DFT results

Task: estimate the SCAN result for Ba2Al2P2O (space group I4/mmm) (constrained to the Ba2Sc2P2O lattice).
Answer: theoretical band gap 0.00 eV

Q: What does HSE12 give for Ag8Fe (space group I4/mmm) (remark: not the ground state)?
A: The net magnetic moment is 0.42 μB per atom.

Experimentally, unstrained YVO4 (I41/amd) has a refractive index of 1.97 (at 800 nm).
Q: What does HSE06+BSE give for scheelite-type YVO4 (space group I41/a) (+1.2% biaxial strain in the (100) plane)?
A: The binding energy of the lowest direct exciton is 1.042 eV, the energy of the lowest bright exciton is 3.804 eV and the refractive index at 589 nm with excitons is 2.251.

Task: estimate the PBEsol result for Zr2OsSi2 (space group C2/m).
Answer: lowest optical phonon at the zone centre (negative if imaginary) 108.4 cm⁻¹

Q: What does HSE06+D3 give for BSe (space group R-3m) (at 2 GPa)?
A: The theoretical smallest direct gap is 3.925 eV and the hole mass (harmonic mean over directions) is 0.476 m_e.

Q: What does PBEsol give for HfTa4Mo (space group Amm2)?
A: The volume is 17.8 Å³ per atom.

Task: estimate the rev-vdW-DF2 result for pyrite-type manganese ditelluride (space group Pa-3) (remark: doubtful: differences from other cells or methods may come from unequal k-meshes, smearings or other settings).
Answer: spin polarisation near the Fermi level -67.72 %

Task: estimate the HSE06 result for Au5Zn4Pb (space group P4/mmm) (on the lattice of Au5Zn4Ge).
Answer: theoretical band gap 0.00 eV

Q: What does PET-OMat-S (machine-learned potential) give for Cd4La3YPd8 (space group R-3m)?
A: The shear modulus (Hill average) is 26.00 GPa, the Young's modulus (Hill average) is 69.33 GPa, the elastic constant C11 is 125.3 GPa, the elastic constant C12 is 67.14 GPa, the elastic constant C13 is 46.92 GPa and the elastic constant C33 is 78.91 GPa.

Q: What does PBEsol give for BiSbSe3 (space group C2/m)?
A: The volume is 26.9 Å³ per atom.

Q: What does PET-OMat-S (machine-learned potential) give for Cs3K2AuSb2 (space group R-3m)?
A: The elastic constant C44 is 4.72 GPa, the Poisson's ratio (Hill average) is 0.282, the longitudinal speed of sound in a polycrystal is 2.309 km/s, the transverse speed of sound in a polycrystal is 1.272 km/s and the elastic Debye temperature is 120.8 K.

Q: What does r²SCAN+rVV10+SOC give for MgHg2ZnTe4 (space group P-4m2) (-1% uniaxial strain along [001])?
A: The theoretical band gap is 0.49 eV.

Task: estimate the HSE06+BSE result for NaScAg2Cl6 (space group R3) (pressure: 1.5 GPa).
Answer: binding energy of the lowest direct exciton 1.192 eV, energy of the lowest bright exciton 3.395 eV and refractive index at 589 nm with excitons 1.984

Task: estimate the MACE-MPA-0 (machine-learned potential) result for BaAuAg (space group C2/m) (uniaxial [100] strain of -2.25%).
Answer: energy relative to the unstrained cell 1.988 meV/atom and uniaxial stress, positive in tension -0.949 GPa

Task: estimate the mBEEF result for Ti4CuNi (space group P4/mmm) (at 8 GPa).
Answer: density of states within about 0.2 eV of the Fermi level 0.590 states/eV per atom

Task: estimate the r²SCAN+D3(BJ)-ATM result for Sc3Ru2Ga (space group P4/mmm) (+2% biaxial strain in the (001) plane, other dimensions held).
Answer: density of states within about 0.2 eV of the Fermi level 0.462 states/eV per atom, energy relative to the unstrained cell 12.29 meV/atom and mean in-plane stress, positive in tension 5.514 GPa

Task: estimate the r2SCAN result for Nb5MoCo4 (space group P4/mmm) ((001)-plane biaxial strain: -0.5%).
Answer: density of states within about 0.2 eV of the Fermi level 1.082 states/eV per atom, energy relative to the unstrained cell 1.086 meV/atom and mean in-plane stress, positive in tension -1.900 GPa

Q: What does SG4 give for AgHBr2 (space group I4/mcm)?
A: The formation energy is -0.24 eV per atom.

Q: What does LDA give for LiCa2AgCl6 (space group R3) (pressure: 2 GPa)?
A: The onset of strong absorption (10 per μm) is 4.787 eV, the reflectance at 589 nm is 11.12 %, the refractive index at 589 nm is 2.001, the extinction coefficient at 589 nm is 0.000, the refractive index at 193 nm is 2.594 and the extinction coefficient at 193 nm is 0.800.

Q: What does LDA give for BaAl4 (space group I4/mmm) ((001)-plane biaxial strain: +1.5%)?
A: The density of states within about 0.2 eV of the Fermi level is 0.311 states/eV per atom.

Task: estimate the PBEsol result for ErAgS2 (space group I41md).
Answer: volume 20.4 Å³ per atom

Task: estimate the LDA result for MgZnSiAl2 (space group I4mm) (constrained to the MgZnGaAl2 lattice).
Answer: density of states within about 0.2 eV of the Fermi level 0.414 states/eV per atom

Q: What does SOGGA give for Sc2Al3BN6 (space group R3) ((0001)-plane biaxial strain: +3%)?
A: The hole mass (harmonic mean over directions) is 0.723 m_e, the energy relative to the unstrained cell is 14.60 meV/atom and the mean in-plane stress, positive in tension is 6.941 GPa.

Q: What does LDA give for Sc4SbTeSeS (space group P2/m) (remark: doubtful: it includes the strain energy of another functional's geometry)?
A: The formation energy is -1.56 eV per atom.

Task: estimate the PBEsol+DMFT result for W3VSe8 (space group P-6m2).
Answer: largest lasting moment of a d shell in the paramagnet 0.593 μB, largest instantaneous moment of a d shell 1.885 μB and mass enhancement of the quasiparticles 1.525

Q: What does MACE-MPA-0 (machine-learned potential) give for Mg2ZrPbO6 (space group R3) (constrained to the Mg2ZrSnO6 lattice)?
A: The shear modulus (Hill average) is 76.14 GPa, the Young's modulus (Hill average) is 197.9 GPa, the elastic constant C11 is 277.9 GPa, the elastic constant C12 is 127.8 GPa, the elastic constant C13 is 108.7 GPa and the elastic constant C33 is 240.6 GPa.

Task: estimate the HSE06 result for ordered Zr1.5Ti1.5Pb (space group P-6m2) (remark: doubtful: it includes the strain energy of another functional's geometry).
Answer: formation energy -0.09 eV per atom

Q: What does HSE06 give for MoSn2 (space group Fddd)?
A: The volume is 20.5 Å³ per atom.

Q: What does HSE06 give for magnesium hexafluorostannate (space group P4/mmm) (P4/mmm configuration, 67% heteroatomic pairs) (remark: doubtful: it includes the strain energy of another functional's geometry)?
A: The energy relative to the Fm-3m order is 82.73 meV/atom.

Task: estimate the HSE06 result for Sr3Sb2P (space group P-62m) (shear strain of +3.6% between the [1-100] and [11-20] directions).
Answer: theoretical band gap 0.40 eV

Q: What does MVS give for La2Fe2O3S2 (space group I4/mmm) (spins ferromagnetic)?
A: The net magnetic moment is 0.89 μB per atom.

Task: estimate the PET-OMat-S (machine-learned potential) result for Ni6AlTe2 (space group I4mm).
Answer: lowest optical phonon at the zone centre (negative if imaginary) 74.08 cm⁻¹